At the r2SCAN+rVV10 level, hexagonal CoSn(101̄0)/orthorhombic Ru₂Si(001) shows an ideal work of separation (W_sep) of 4.28 J m⁻², a shortest interatomic distance across the interface of 2.46 Å and a contact potential difference (CPD) of -0.336 eV.

According to r2SCAN+rVV10, hexagonal Nb₂AlC(0001)/rhombohedral AlF₃(0001) (remark: this method failed a lab check: work of separation) has an ideal work of separation (W_sep) of 1.92 J m⁻².

At the r2SCAN+rVV10 level, Pm-3m RuAl(100) on I-42d ZnSiAs2(100) (remark: this method failed a lab check: work of separation) shows an ideal work of separation (W_sep) of 4.05 J m⁻².

At the r2SCAN+rVV10 level, orthorhombic BaAg₂(112)/cubic Mo(110) shows an ideal work of separation (W_sep) of 2.26 J m⁻², a shortest interatomic distance across the interface of 2.72 Å and a contact potential difference (CPD) of -1.88 eV.